DFT results

With r²SCAN+U shifted to the HSE06 gap, we obtain for the sodium mercury nickel fluoride Na2HgNiF7 (space group Imma) a refractive index at 589 nm (along a) of 1.54, a refractive index at 589 nm (along b) of 1.64 and a refractive index at 589 nm (along c) of 1.64.

With r²SCAN shifted to the HSE06 gap + spin-orbit coupling, we obtain for the bismuth vanadium oxide Bi4V2O11 (space group Cm) a refractive index at 589 nm (along b) of 2.37, a refractive index at 589 nm (at 27° from c) of 2.38 and a refractive index at 589 nm (at 39° from a) of 2.39. Experiment gives Bi2VO5.5 (alloy) a refractive index of 2.4 (film, at 532 nm).

Calculations on C7H13FeNO9 (space group P-1) with r²SCAN+U+rVV10 shifted to the HSE06 gap yield a refractive index at 589 nm (at 10° from a) of 1.48, a refractive index at 589 nm (at 28° from c) of 1.66 and a refractive index at 589 nm (at 27° from b) of 2.25.

With r²SCAN shifted to the HSE06 gap, we obtain for the lead gold oxide PbAuO2 (space group P-1) a refractive index at 589 nm (at 41° from a) of 2.59, a refractive index at 589 nm (at 30° from b) of 2.92 and a refractive index at 589 nm (at 31° from c) of 3.08.